Computed values

HSE06 gives Na on Mg's site next to a vacancy of Mg in MgO [Fm-3m] (charge +1, spin 2, about C2v symmetry, nucleus: O with 6 Mg at 2.07 to 2.14 Å, 5.01 Å from the atom with the most spin, mean of 4 alike) a net p-electron spin within the atom's projector augmented-wave sphere of 0.028 electrons.
HSE06 gives Co_Zr in monoclinic zirconia (charge +1, spin 2, about C1 symmetry, nucleus: O with 1 Co at 2.19 Å and 2 Zr at 2.25 to 2.28 Å, 2.19 Å from the atom with the most spin) (remark: a lower, rearranged state exists; the ground state is unsure) a net p-electron spin within the atom's projector augmented-wave sphere of 0.765 electrons.
HSE06 gives N_O–Ga_Hf in HZO (HfZrO4) [Pc, #7] (polar orthorhombic phase, Hf and Zr in alternate (001) planes, charge +1, spin 1/2, on the O site with 2 Hf and 1 Zr at a mean 2.11 Å, about C1 symmetry, nucleus: O with 2 Zr at 2.03 to 2.16 Å and 1 Hf at 2.10 Å, 2.61 Å from the atom with the most spin) a net p-electron spin within the atom's projector augmented-wave sphere of 0.025 electrons.
HSE06 gives Ge_La–F_O in hexagonal lanthanum oxide (charge -1, spin 1/2, on the O site with 4 La at a mean 2.39 Å, about C1 symmetry, nucleus: O with 1 Ge at 1.99 Å and 5 La at 2.63 to 2.96 Å, 1.99 Å from the atom with the most spin) (remark: this charge is never the stable one) a net p-electron spin within the atom's projector augmented-wave sphere of 0.027 electrons.
HSE06 gives Zr_Al–La_Al in alpha-alumina (charge +2, spin 1/2, about C1 symmetry, nucleus: O with 4 Al at 1.85 to 1.97 Å, 2.58 Å from the atom with the most spin) a net p-electron spin within the atom's projector augmented-wave sphere of 0.023 electrons.
HSE06 gives Si_Al–Be_Al in w-aluminum nitride (charge +1, spin 1/2, about Cs symmetry, nucleus: N with 3 Al at 1.89 Å, with the most spin) a net p-electron spin within the atom's projector augmented-wave sphere of 0.489 electrons.
HSE06 gives Sn on Si's site next to Zr on Si's site in alpha-quartz SiO2 [P3221] (charge +1, spin 1/2, about C1 symmetry, nucleus: O with 1 Si at 1.62 Å and 1 Zr at 1.93 Å, 2.57 Å from the atom with the most spin) a net p-electron spin within the atom's projector augmented-wave sphere of 0.034 electrons.
HSE06 gives H_i–B_Si in hafnium silicate (HfSiO4) [I41/amd, #141] (charge -1, spin 1/2, about C1 symmetry, nucleus: O with 1 Si at 1.65 Å and 2 Hf at 2.10 to 2.12 Å, 2.61 Å from the atom with the most spin) (remark: this charge is never the stable one) a net p-electron spin within the atom's projector augmented-wave sphere of 0.035 electrons.
HSE06 predicts that Os_In in cubic indium oxide (charge +3, spin 1, on the In site with 6 O at a mean 2.19 Å, about C2 symmetry, nucleus: O with 1 Os at 1.85 Å and 3 In at 2.38 to 2.44 Å, 1.85 Å from the atom with the most spin, mean of 2 alike) has a net p-electron spin within the atom's projector augmented-wave sphere of 0.074 electrons.
HSE06 predicts that Ti_Hf–C_O in ferroelectric orthorhombic hafnium oxide (charge +1, spin 1/2, on the O site with 3 Hf at a mean 2.10 Å, about C1 symmetry, nucleus: O with 3 Hf at 2.12 to 2.22 Å and 1 Ti at 2.19 Å, 2.91 Å from the atom with the most spin) (remark: this charge is never the stable one; the electron may be partly the host's own) has a net p-electron spin within the atom's projector augmented-wave sphere of 0.008 electrons.
HSE06 predicts that Zn_Ga–S_O in monoclinic gallium oxide (charge 0, spin 1/2, on the Ga site with 4 O at a mean 1.84 Å and the O site with 3 Ga at a mean 1.91 Å, about Cs symmetry, nucleus: O with 2 Ga at 1.81 to 1.87 Å and 1 Zn at 1.87 Å, 3.02 Å from the atom with the most spin, mean of 2 alike) (remark: this charge is never the stable one) has a net p-electron spin within the atom's projector augmented-wave sphere of 0.032 electrons.
HSE06 predicts that Si_B–C_N in c-boron nitride (charge +1, spin 1/2, about C3v symmetry, nucleus: N with 4 B at 1.56 Å, 4.24 Å from the atom with the most spin, mean of 3 alike) (remark: probably depends on the cell's size) has a net p-electron spin within the atom's projector augmented-wave sphere of 0.013 electrons.
HSE06 predicts that Pt_Ti in rutile (titanium dioxide) (charge +2, spin 1, about C1 symmetry, nucleus: O with 3 Ti at 1.96 to 1.97 Å, 2.76 Å from the atom with the most spin, mean of 3 alike) has a net p-electron spin within the atom's projector augmented-wave sphere of 0.021 electrons.
HSE06 predicts that F on O's site next to P on Si's site in Si2N2O [Cmc21] (charge +1, spin 1/2, about C1 symmetry, nucleus: N with 1 P at 1.65 Å and 2 Si at 1.77 to 1.78 Å, 1.65 Å from the atom with the most spin) has a net p-electron spin within the atom's projector augmented-wave sphere of 0.091 electrons.
HSE06 predicts that Au_i in wurtzite gallium nitride (charge +2, spin 1/2, about Cs symmetry, nucleus: N with 2 Ga at 1.89 Å and 1 Au at 1.90 Å, with the most spin) has a net p-electron spin within the atom's projector augmented-wave sphere of 0.491 electrons.
HSE06 predicts that F on O's site next to a vacancy of Y in cubic Y2O3 [Ia-3] (charge -1, spin 1/2, on the Y site with 6 O at a mean 2.28 Å, about C1 symmetry, nucleus: O with 4 Y at 2.27 to 2.37 Å, 2.76 Å from the atom with the most spin) (remark: this charge is never the stable one) has a net p-electron spin within the atom's projector augmented-wave sphere of 0.037 electrons.
HSE06 predicts that La on Zr's site next to interstitial H in ZrSiO4 [I41/amd] (charge +2, spin 1, about C1 symmetry, nucleus: O with 1 Si at 1.64 Å and 1 Zr at 2.09 Å, 6.8 Å from the atom with the most spin) (remark: the defect's images may have set the spin's place) has a net p-electron spin within the atom's projector augmented-wave sphere of 0.443 electrons.
HSE06 predicts that Co_Ge in rutile germanium dioxide (charge -2, spin 3/2, about D2h symmetry, nucleus: O with 3 Ge at 1.86 to 1.90 Å, 4.38 Å from the atom with the most spin, mean of 2 alike) has a net p-electron spin within the atom's projector augmented-wave sphere of 0.001 electrons.